First-principles data

cubic Mg₃Ag [Pm-3m, cubic] was studied in GGA-PBEsol, where its crystallographic density Dx equals 3.84 g/cm^3, its energy above the lowest-energy combination of other phases equals 50 meV per atom and its density of states at the Fermi level equals 0.35 per eV per atom.
Within r²SCAN, trigonal copper indium disulfide (CuInS₂) [P3m1, trigonal] is found to have a crystallographic density Dx of 5.21 g/cm^3, an energy above the lowest-energy combination of other phases of 89 meV per atom and a cohesive energy of the solid of 3.60 eV per atom. As measured, CuInS2 (chalcopyrite, I-42d) has a density of 4.75 g/cm³.
Within r²SCAN, rhombohedral Sr₂Hf₇O₁₆ [R-3, rhombohedral] is found to have a crystallographic density Dx of 8.92 g/cm^3, an energy above the lowest-energy combination of other phases of 4 meV per atom and a cohesive energy of the solid of 7.48 eV per atom.
rhombohedral In₂Ga₃O₇ [R-3m, rhombohedral] was studied in r²SCAN, where its crystallographic density Dx equals 6.60 g/cm^3, its energy above the lowest-energy combination of other phases equals 98 meV per atom and its cohesive energy of the solid equals 4.62 eV per atom.
Within r²SCAN, orthorhombic Ge₄NbWN₈ [Pmma, orthorhombic] is found to have a crystallographic density Dx of 6.94 g/cm^3, an energy above the lowest-energy combination of other phases of 1 meV per atom, a cohesive energy of the solid of 5.28 eV per atom and a density of states at the Fermi level of 0.13 per eV per atom.
triclinic Y₈Si₆H₇Br₈F₂₁ [P1, triclinic] was studied in r²SCAN, where its crystallographic density Dx equals 3.63 g/cm^3 and its cohesive energy of the solid equals 4.84 eV per atom.
Po2Te [P-3m1] was studied in optB86b-vdW, where its crystallographic density Dx equals 8.57 g/cm^3 and its density of states at the Fermi level equals 0.49 per eV per atom.
rock-salt PbSe [Fm-3m] was studied in r²SCAN, where its crystallographic density Dx equals 8.06 g/cm^3, its energy above the lowest-energy combination of other phases equals -370 meV per atom and its cohesive energy of the solid equals 3.35 eV per atom. Experimentally, it has a density of 8.1 g/cm³ (300 K) and a cohesive energy of 523 kJ/mol (heats of formation).